[r2SCAN] Mn2NiPd (I4/mmm, No. 139): density = 8.56 g/cm³, cohesive energy = 4.17 eV/atom, states at Fermi level = 0.11 per eV per atom
[r2SCAN] BaIr (P4/mmm, No. 123): density = 10.31 g/cm³, cohesive energy = 4.21 eV/atom, states at Fermi level = 0.529 per eV per atom
[r²SCAN+U] Ba3MnRu2O9 (P-3m1, No. 164): theoretical band gap = 1.14 eV
[r2SCAN] ReCoP (Pnma, No. 62): shear modulus = 136 GPa, Young's modulus = 353 GPa